Calculated properties

Task: estimate the r2SCAN result for Rb$_2$RuTe$_3$O$_{12}$ in R$\bar{3}$m.
Answer: atomic volume 14 Å³ per atom

Task: estimate the r2SCAN result for Th$_2$Al$_7$ in Pbam.
Answer: reflectivity at 450 nm 70 %, reflectivity at 550 nm 71 %, reflectivity at 633 nm 71 % and reflectivity at 650 nm 70 %

Q: What does r2SCAN give for Rh2CrSn in P4/mmm?
A: The atomic volume is 15 Å³ per atom.

Q: What does r2SCAN+U give for Rb$_2$FeCrF$_6$ in I4/mmm?
A: The E_above_hull is 49 meV atom⁻¹ and the density is 4.32 g/cc.

Q: What does r2SCAN give for La$_2$Pt$_2$Ga in Cmmm?
A: The imaginary part of the dielectric constant due to interband transitions at 0.5 eV is 51, the imaginary part of the dielectric constant due to interband transitions at 0.75 eV is 32, the imaginary part of the dielectric constant due to interband transitions at 1 eV is 27, the imaginary part of the dielectric constant due to interband transitions at 1.25 eV is 27, the imaginary part of the dielectric constant due to interband transitions at 1.5 eV is 24 and the imaginary part of the dielectric constant due to interband transitions at 2 eV is 14.

Task: estimate the r2SCAN+U result for SrFe(CO3)2 in P-1.
Answer: conduction-band effective mass at 2° from the a axis 2.1 m₀, electron effective mass at 27° from [01$\bar{1}$] 5.1 m₀ and electron effective mass at 17° from the normal to the ab plane 6.7 m₀

Task: estimate the r2SCAN result for MoFe$_3$ in P4/mmm.
Answer: imaginary part of the dielectric constant due to interband transitions at 0.5 eV 73, imaginary part of the dielectric constant due to interband transitions at 0.75 eV 63, imaginary part of the dielectric constant due to interband transitions at 1 eV 43, imaginary part of the dielectric constant due to interband transitions at 1.25 eV 36, imaginary part of the dielectric constant due to interband transitions at 1.5 eV 32 and imaginary part of the dielectric constant due to interband transitions at 2 eV 25

Q: What does r2SCAN give for Ca$_2$Pd$_4$AgGa$_3$ in P$\bar{4}$m2?
A: The minimum Pd–Ga interatomic distance is 2.45 angstrom, the minimum Pd–Ag interatomic distance is 2.68 angstrom and the minimum Ca–Pd interatomic distance is 3.08 angstrom.

Q: What does r2SCAN give for Ca$_2$Pt$_7$ZnP$_3$ in I$\bar{4}$m2?
A: The maximum ρλ over the transport axes is 104 ×10⁻¹⁶ Ω m².

Task: estimate the r2SCAN result for AlRuF$_6$ in R$\bar{3}$.
Answer: fully spin-polarised energy range at the top of the valence band 0.41 eV and energy separation between the spin-up and spin-down conduction band minima 1.32 eV

Experimentally, SrWO4 (I41/a) has a bulk modulus of 64 GPa.
Task: estimate the r2SCAN result for strontium tungstate in P4/nbm.
Answer: bulk modulus B$_0$ 72 GPa

Task: estimate the r2SCAN result for Zr$_2$IrZn in P2$_1$/m.
Answer: electric field gradient V$_{zz}$ at Zn 6.85 ×10²¹ V/m², (V$_{xx}$ − V$_{yy}$)/V$_{zz}$ at the Zn site 0.16, Zn NQCC (absolute value) 20.2 MHz and frequency of the uppermost Zn NQR line 6.03 MHz